Simulation summary

oxygen on a monolayer of Ir on Ru(0001) by r2SCAN (our DFT code, free layers: 2, k points: 12, layers: 4) → differential O adsorption energy from 1/2 to 1 ML -0.02 eV
B for Si in plane 2 (site 1, with 4 Si as neighbours) at a contact of amorphous Ti0.50Si0.50 on Si, sample 23 by HSE06+SOC → segregation energy with respect to a bulk site -0.88 eV, ΔSBH for electrons 0.228 eV
oxygen on Re(0001) at -2% strain by r2SCAN (VASP, free layers: 3, k points: 12, layers: 7) → E_ads(O) at 1/4 ML -3.52 eV, adsorption energy E_ads of the O added between 1/4 and 1/2 ML -3.49 eV
Σ3 (110) twist grain boundary in W with P at interstitial site 1 by r2SCAN (CP2K, on a learned potential's structure, mesh ang: 28, transmission mesh ang: 130) → specific resistance AR 1.854 fΩ m²
Si hop via Si1+–Si1+–O at the (110) Si/SiO2 interface (model A, strain ε = -0.1%, entry 61, d_Si–Si = 2.31 Å, θ_Si–O–Si = 150°) by HSE06 (VASP, on relaxed structures) → formation energy referenced to the atom in crystalline Si 4.46 eV
antimony incorporated in the film on the silicon site surrounded by 7 titanium and 1 silicon atoms (site 8) in sample 1 of silicon contacted with amorphous Ti0.50Si0.50 by DFT-r2SCAN → dopant-induced volume change 9.92 Å³, residual energy after dopant removal 0.00050 eV, absolute residual volume change after dopant removal 0.054 Å³
Li hopping along O-Si⁴⁺-O at a Si(001)/SiO2 interface, model A (around 30: Si-O-Si 161° and 154°) at +1.0% strain with charge +1 by r2SCAN (CP2K, on a learned potential's structure) → migration barrier 0.89 eV
HF reaction at H2Si in the hydrogen-capped cyclic Si3O3 cluster by CCSD(T) (Psi4, jul-cc-pV(D+d)Z) → E_a 0.673 eV
(11-21) grain boundary in ruthenium with sulfur atoms filling interstices 1 and 2 and replacing the host atoms at the open and crowded sites by PET-MAD (a learned potential, grain ang: 16, relaxed ang: 11) → GB segregation energy E_seg per defect -0.88 eV, grain boundary excess volume 2.89 Å
Σ5(210) Cu grain boundary with O at interstitial sites 1, 2 and 3 by DFT-r2SCAN → GB segregation energy E_seg per defect -0.86 eV, grain boundary excess volume 2.59 Å
Σ9(221) grain boundary in Cu with C at interstitial site 1, O at the loose substitutional site and S at the tight substitutional site by r2SCAN (our DFT code, on a learned potential's structure, mesh ang: 32) → GB segregation energy E_seg per defect -0.75 eV, grain boundary energy -0.99 J m-2
Σ27(115) copper grain boundary with the atoms at its large-volume site and its small-volume site removed by DFT-r2SCAN → GB segregation energy E_seg per defect -1.17 eV, grain boundary energy 0.817 J m-2, grain boundary excess volume 0.172 Å, specific resistance AR 0.082 fΩ m²
oxygen on Ni(111) by RPA (VASP, k points: 16) → E_ads(O) at 1/4 ML -2.19 eV
Σ11(113) iridium grain boundary with oxygen segregated to interstices 1 and 2 by LDA (VASP, on a learned potential's structure, mesh ang: 32) → GB segregation energy E_seg per defect -1.95 eV
O2 on a clean Pd monolayer on Pt(111) by BEEF-vdW (VASP) → O2 dissociation activation energy E_a 0.12 eV, ΔE for dissociative adsorption of O2 -1.96 eV, surface work function φ prior to O2 adsorption 5.32 eV
Sb substituting for Ge in plane 4 (site 1, 4 Ge neighbors) at the a-Ti0.50Ge0.50/Ge interface, sample 1 by HSE06+SOC → segregation energy with respect to a bulk site -0.44 eV, ΔSBH for electrons -0.628 eV
the insertion of SiCl2 into ClH2Si-Cl by CCSD(T) at the basis limit → binding energy (BE) of the intermediate complex 12.39 kJ/mol, insertion barrier height 43.47 kJ/mol, ΔE_rxn -136.18 kJ/mol
interfacial B hopping in -1.2%-strained Si(110)/SiO2 (model A, path Si⁰-Si¹⁺-O, entry 18: r(Si-Si) = 2.39 Å, θ(Si-O-Si) = 139°) by DFT-HSE06 → migration barrier 1.30 eV
Sn in a void of the film (site 1, with 4 Ti and 5 Si as neighbours) at a contact of amorphous Ti0.50Si0.50 on Si, sample 23 by HSE06 (our DFT code, unrelaxed, spin orbit: False) → segregation energy with respect to a bulk site 0.79 eV, ΔSBH for electrons -0.164 eV
As migration along Si⁴⁺-O-Si⁴⁺ in amorphous SiO2 (model A, across site 1, Si-O-Si angle 119°) by r2SCAN (CP2K, relaxed, mesh: 1, spin orbit: False) → migration barrier 0.49 eV
sample 6 of silicon contacted by amorphous Ti0.50Si0.50 with the Si atom at site 3 of plane 1 (adjacent to 4 Ti and 2 Si) replaced by Ga by DFT-r2SCAN → dopant-induced volume change 4.47 Å³, residual energy after dopant removal 0.00050 eV, absolute residual volume change after dopant removal 0.18 Å³
Ir Σ7(123) GB with P and C interstitials at sites 2 and 3 respectively by LDA (VASP, on a learned potential's structure, grain ang: 13, mesh ang: 32, relaxed ang: 9) → GB segregation energy E_seg per defect -1.18 eV
Ga for Si in plane 3 (site 1, with 4 Si as neighbours) at a contact of amorphous Ti0.62(Si,Ge)0.38 on Si0.5Ge0.5, sample 3 by DFT-r2SCAN → dopant-induced volume change 0.823 Å³, residual energy after dopant removal 0.00035 eV, absolute residual volume change after dopant removal 0.11 Å³
Sn for Si in plane 3 (site 1, with 1 Ge and 3 Si as neighbours) at a contact of amorphous Ti0.50(Si,Ge)0.50 on Si0.5Ge0.5, sample 13 by r2SCAN (our DFT code, on VASP's structure, spin orbit: False) → segregation energy with respect to a bulk site 0.05 eV, ΔSBH for electrons 0.059 eV